thenardite-type cadmium orthosilicate | a learned potential, quasi-harmonic to first order, on a structure that the potential relaxed and DFT didn't | αc (300 K, MLIP): 2.6 10⁻⁶/K
Zr2HgC (No. 194) | a learned potential, quasi-harmonic to first order, on a structure that the potential relaxed and DFT didn't | αc (300 K, MLIP): 7.8 10⁻⁶/K
Dy3Pt4Ga4 (Immm) | a learned potential, quasi-harmonic to first order, on a structure that the potential relaxed and DFT didn't | αc (300 K, MLIP): 7.5 10⁻⁶/K
Rh3Sn7 (No. 229) | a learned potential, quasi-harmonic to first order, on a structure that the potential relaxed and DFT didn't | αc (300 K, MLIP): 11.8 10⁻⁶/K
La4Sb3 (No. 220) | a learned potential, quasi-harmonic to first order, on a structure that the potential relaxed and DFT didn't | αc (300 K, MLIP): 10.8 10⁻⁶/K
Hf3Nb2Ga3H (No. 193) | a learned potential, quasi-harmonic to first order, on a structure that the potential relaxed and DFT didn't | αc (300 K, MLIP): 11.1 10⁻⁶/K
LuMnC2 (No. 194) | a learned potential, quasi-harmonic to first order, on a structure that the potential relaxed and DFT didn't | αc (300 K, MLIP): 6.9 10⁻⁶/K
Zr3Mo2Al3B (No. 193) | a learned potential, quasi-harmonic to first order, on a structure that the potential relaxed and DFT didn't | αc (300 K, MLIP): 3.6 10⁻⁶/K
La4Rh3 (No. 220) | a learned potential, quasi-harmonic to first order, on a structure that the potential relaxed and DFT didn't | αc (300 K, MLIP): 11.1 10⁻⁶/K
Dy2HgSn (Fm-3m) | a learned potential, quasi-harmonic to first order, on a structure that the potential relaxed and DFT didn't | αc (300 K, MLIP): 15.0 10⁻⁶/K
MgRh5Zn2B2 (No. 127) | a learned potential, quasi-harmonic to first order, on a structure that the potential relaxed and DFT didn't | αc (300 K, MLIP): 8.0 10⁻⁶/K
Ho2MoSi2 (P4/mbm) | a learned potential, quasi-harmonic to first order, on a structure that the potential relaxed and DFT didn't | αc (300 K, MLIP): 9.7 10⁻⁶/K
HoCoPd6 (Fm-3m) | a learned potential, quasi-harmonic to first order, on a structure that the potential relaxed and DFT didn't | αc (300 K, MLIP): 12.6 10⁻⁶/K
Pt3In7 (No. 229) | a learned potential, quasi-harmonic to first order, on a structure that the potential relaxed and DFT didn't | αc (300 K, MLIP): 10.7 10⁻⁶/K
NiMnO2 (No. 166) | a learned potential, quasi-harmonic to first order, on a structure that the potential relaxed and DFT didn't | αc (300 K, MLIP): 10.8 10⁻⁶/K
Mg2TiIr5B2 (No. 127) | a learned potential, quasi-harmonic to first order, on a structure that the potential relaxed and DFT didn't | αc (300 K, MLIP): 7.1 10⁻⁶/K
Zr5Bi3P (No. 193) | a learned potential, quasi-harmonic to first order, on a structure that the potential relaxed and DFT didn't | αc (300 K, MLIP): 15.2 10⁻⁶/K
Zr5Sb3P (P63/mcm) | a learned potential, quasi-harmonic to first order, on a structure that the potential relaxed and DFT didn't | αc (300 K, MLIP): 14.7 10⁻⁶/K
HoTcB2 (No. 62) | a learned potential, quasi-harmonic to first order, on a structure that the potential relaxed and DFT didn't | αc (300 K, MLIP): 5.8 10⁻⁶/K
MgTcSi (No. 129) | a learned potential, quasi-harmonic to first order, on a structure that the potential relaxed and DFT didn't | αc (300 K, MLIP): 13.1 10⁻⁶/K